| Crystal | Symmetry | Case | Theory | Formation energy [eV] |
|---|---|---|---|---|
| Sc2Ta2GaAs | F222 | neutral Ga-on-As antisite, 36-atom cell, from the pure elements | SevenNet-l3i5 (machine-learned potential) | 1.24 |